First-principles data

With AM05, we obtain for Hf substituting for Ti (site 1 of 2) in Ti3NbSi8 in Cm (1 in 6) a near-Fermi-level density of states (DOS, window half-width ≈ 0.4 eV) of 0.356 states/eV per atom.
Calculations on monoclinic In$_{4}$Al$_{2}$N$_{4}$AsP in Cm with SevenNet-0+D3(BJ) (machine-learned potential) yield a formation enthalpy of -0.19 eV atom⁻¹.
With PBEsol, we obtain for tetragonal CoCdAs (100) in P4/nmm (10.0 Å thick film) an average distance from each atom to its closest neighbor of 2.427 Å, a geometric slab thickness excluding atomic radii of 8.495 Å and a shortest interatomic distance of 2.221 Å.
Calculations on trigonal ScAl$_{3}$N$_{4}$ in P3m1 with PBEsol yield a computed electronic band gap of 2.98 eV.
Calculations on a neutral O interstitial in CsH2PO4 in P21/m (32-atom cell) with r²SCAN (remark: doubtful: the cell's symmetry or starting geometry may have kept it from a lower structure) yield a computed max. energy gap near E$_{F}$ of 3.397 eV and a computed energy separation between the highest filled and lowest empty states of 1.762 eV.
With LDA, we obtain for a (100) film of NaAlSi (about 8 Å thick, with Zn for the outermost Al) an average distance from each atom to its closest neighbor of 2.640 Å, a vertical distance between the top and bottom atoms of 6.197 Å and a distance from a substituted site to the nearest host atom in the film of 2.402 Å.
With PBE, we obtain for monoclinic SiGe in Pm a lattice parameter a of 6.858 Å, a lattice parameter b of 3.959 Å, a c-axis lattice parameter of 6.859 Å, a mass density of 3.810 g/cm^3, an average distance from each atom to its closest neighbor of 2.401 Å and a conventional unit cell angle β of 109.5 degrees.
Calculations on orthorhombic TaMo$_{4}$ in Fmmm with PBE yield a V/N of 16.2 Å³/atom.
With PBEsol, we obtain for a neutral missing N atom (next to 2 Hf, 1 Nb and 3 Ti) in monoclinic HfTi$_{2}$Nb$_{2}$N$_{5}$ in C2/m (30-atom cell, chemical potentials of the pure elements) a formation enthalpy of 3.00 eV.
With r²SCAN, we obtain for tetragonal ZrTi$_{2}$N$_{3}$ in I4/mmm a near-Fermi-level density of states (DOS, window half-width ≈ 0.4 eV) of 0.396 states/eV per atom.
With PBE, we obtain for the (001) surface of Co in Fd-3m (7.5 Å film) a net magnetic moment μ of 1.74 μB/atom.
Calculations on CdI2-type cobalt dioxide with PBE+D3(BJ) yield a net magnetic moment μ of 0.29 μB/atom.
Calculations on rhombohedral Na$_{2}$TaNbO$_{6}$ in R3 with SevenNet-0 (machine-learned potential) yield a formation enthalpy of -2.57 eV atom⁻¹.
With PBE, we obtain for the (010) surface of Sb4Te3Se3 in Cm (8.3 Å film) (remark: doubtful: it includes the strain energy of another functional's geometry) a specific surface energy of 0.25 J/m2.
With PET-OMAD-S (machine-learned potential), we obtain for orthorhombic Zr$_{3}$CN$_{2}$ in Immm a Hill shear modulus of 144.9 GPa, an E$_{Hill}$ of 359.8 GPa, a largest normal-mode wavenumber at the simulation cell's Brillouin-zone center of 587.9 1/cm, a mixing energy relative to ZrN and ZrC in the Fm$\bar{3}$m structure of -50.52 meV atom⁻¹, a ν$_{VRH}$ of 0.241 and a polycrystalline P-wave velocity of 7.697 km/s.
With PBE, we obtain for the (100) surface of θ-Al2O3 in C2/m (17.4 Å film) a specific surface energy of 0.61 J/m2. In experiments on Al2O3 (phase not stated), the mean surface energy is 0.905 J/m² (polycrystal).